Simulation summary

Task: estimate the PBEsol result for Rh12Ir3Fe (space group No. 123).
Answer: E_form -0.01 eV/atom